DFT results

## amorphous Ga-Zn mixed oxide with a molar Ga-to-Zn ratio of 2:1, metal with a share of the trapped electrons at interstitial H (charge -1; with two electrons trapped on metals)
LAK ΔSCF on r2SCAN geometries results
remark: not checked against measurements; a learned potential made the glass; some sites aren't minima in HSE06; most sites include a lasting rearrangement of the glass
scatter (1σ) of the core-level Ga 2p binding-energy shift (over 39 sites where that is Ga): 0.27 eV

## NiAl (Pm-3m), randomly placed P atoms on Al sites, 2.8 per 100 lattice sites, or 6% of the Al sites
PBEsol results
root-mean-square displacement of the atoms from their lattice sites: 0.07 Å
largest principal strain against the perfect crystal at equal volume (in any cell, uncertain by up to 2 points): 0.3 %

## monoclinic ZrO2 (P21/c), F on O's site next to Ti on Zr's site, charge -1, spin 1, on the O site with 3 Zr at a mean 2.09 Å, about C1 symmetry, nucleus: O with 3 Zr at 2.12 to 2.18 Å and 1 Ti at 2.27 Å, 2.27 Å from the atom with the most spin
HSE06 results
principal ¹⁷O hyperfine value (smallest in size): -0.54 MHz
principal ¹⁷O hyperfine value (middle in size): 0.75 MHz
principal ¹⁷O hyperfine value (largest in size): 2.94 MHz
core-polarization part of the isotropic ¹⁷O hyperfine coupling: 0.49 MHz

## Al2SbAs (P-4m2), Re on Al's site, an ordered alloy
DD-RSH-CAM results
distance from the Re atom to its nearest neighbour, As (charge +2): 2.43 Å
displacement of the Re atom from the lattice site (charge +2): 0.13 Å
distance from the Re atom to its nearest neighbour, As (charge +1): 2.47 Å
displacement of the Re atom from the lattice site (charge +1): 0.24 Å
distance from the Re atom to its nearest neighbour, As (charge 0): 2.42 Å
displacement of the Re atom from the lattice site (charge 0): 0.07 Å

## reaction Ni(dmap)2* → Ni(CH3N(CH3)CH2C(CH3)O)(dmap)* + H* on Ni/Si-terminated NiSi(111) precovered with 2.6 N(CH3)2 per nm², 1.54 nm² cell, dmap: 1-dimethylamino-2-propoxide
rev-vdW-DF2 results
remark: this method missed its lab check on clean surfaces' barriers; the layer rearranges into a higher form than its reference, and a lower one may exist; a lower path, on which other bonds change too, may exist; the clean surface was searched harder than the layer
energy of the transition state less that on the clean surface, both relative to the gas: 2.42 eV

## the reaction cyclo[CH2CH2CH2CH2CH2CH]* → cyclo[CH2CH2CH2CH2CHCH]* + H* on Si/Ti-terminated C54-TiSi2(131) (axes a < b < c)
optB88-vdW//rev-vdW-DF2 results
remark: the same calculation in rev-vdW-DF2 missed its lab check
activation barrier from the adsorbed reactant: 0.79 eV

## gold (100) surface, bare before adsorption, with 17.8 × 10¹⁴ F atoms/cm² adsorbed, surface unit cell of 1.34 nm²
r2SCAN+rVV10 results
remark: a rebuilt layer, which a real surface needn't reach; from a provisional projection
mean ICOHP of the intact back bonds to Au before the modification (lifted surface Au bonded to 4 F of the added atoms): -0.83 eV
mean ICOHP of the intact back bonds to Au after the modification (lifted surface Au bonded to 4 F of the added atoms): -0.20 eV

## Ag at the coincidence-lattice interface between Rh(111) and Si-terminated 3C-SiC(111), on the most strongly compressed Rh site, 0.75 nm²/solute, 4:3 matched surface cells, rotated 30°, SiC strained by 0.7%/0.7%
r2SCAN results
remark: not checked against measurements; an idealized interface, with no sites tried inside the SiC
segregation energy from a substitutional site in bulk Rh (negative if bound): -0.09 eV

## H interstitial in the interfacial region of Al2O3 on In-terminated (001) InAs, 2.1 Å into the InAs from interface 2, the lower cation-terminated (001) face of InAs against Al2O3, bonded to 1 As at charge +1, bonded to 1 In at charge -1
TASK results
remark: one site in one model; shallow levels aren't counted; includes a wider rearrangement of the stack
stable charge across the gap of InAs: 1 e

## Pca2₁ Hf0.5Zr0.5O2 with Zn on 6.25% and W on 6.25% of the cation sites, cell relaxed to zero stress, single Hf14Zr14Zn2W2O64 SQS, lowest-energy polarization inversion path found with no imposed uniformity, 32 f.u.
PBEsol results
remark: not checked against measurements
switching barrier: 27.8 meV per formula unit

## As2Se3 (amorphous), reaction As-Se + NH3 → As-NH2 + H-Se of one molecule with one As-Se bond, at a typical As–Se–As linkage of 88°, breaking bond 2.5 Å, target As bonded to 3 Se, leaving Se to 2 As
r2SCAN on r2SCAN+rVV10 geometries results
remark: the same calculation in r2SCAN+rVV10 missed its lab check on reaction energies; a learned potential made the glass; the attacked bond doesn't fully break
reaction energy (from the free gas and the empty glass, negative if favourable): 1.28 eV

## Si-site B complexed with H in the vicinity of the Si(001)–HfO2 interface, a-HfO2 region, 0.0 Å from interface 1 (top face of Si(001) facing HfO2)
TASK results
remark: one site in one model; shallow levels aren't counted; the passivant doesn't stay bonded at the defect; includes a wider rearrangement of the stack
stable charge with the Fermi level at the VBM of Si: 2 e
stable charge with the Fermi level at the CBM of Si: 0.00 e

## 2H-aluminum nitride, Al_i, N↑ − N↓ equivalent to 1 μB at q = +2 and 0 μB at q = +1
HISS results
remark: one charge is never the lowest (negative U); such barriers missed their lab check, and real ones can be far lower
classical capture barrier from the configuration-coordinate curves (electron capture at charge +2): 0.79 eV
Marcus capture barrier (electron capture at charge +2): 0.26 eV
Marcus capture barrier (hole capture at charge +1): 1.26 eV

## CH3* on acac-precovered Al-terminated RuAl(100) (2.5 acac per nm²), 1.61 nm² cell, acac: acetylacetonate
r2SCAN+rVV10//rev-vdW-DF2 results
remark: the same calculation in rev-vdW-DF2 missed its lab check on clean surfaces; the clean surface's cell may differ in width
change in adsorption energy from the clean surface (positive if weaker): 0.01 eV

## bare GaN(10-10), O atom (bonded to H and C, and to Ga of the surface; donating an H bond to N) of intact adsorbed iPrOH, coverage 1.01 per nm²
HSE06 ΔSCF on r2SCAN+rVV10 geometries results
remark: its lab check passed, but had no case like this; at best metastable, as a reacted form is lower
core-level O 1s binding energy (from the vacuum level of the adsorbate-free surface, calibrated to one measured line): 537.45 eV

## the reaction Ir(MeCp)(cod)* → Ir(cyclo[CCH2CH2CHCHCH2CH2CH])(MeCp)* + H* on Ir(211) precovered with 1.1 (MeCp) per nm², 1.82 nm² cell, cod: 1,5-cyclooctadiene
harmonic transition-state theory on rev-vdW-DF2 results
remark: this method missed its lab check on clean surfaces' barriers; an adsorbate's ring lies on the surface, and has nearly left its metal; may be too fast, as any rise to the separated fragments isn't counted
log10 of the forward rate constant in s⁻¹ (200 °C): 12.4
log10 of the forward rate constant in s⁻¹ (300 °C): 12.4
log10 of the forward rate constant in s⁻¹ (400 °C): 12.5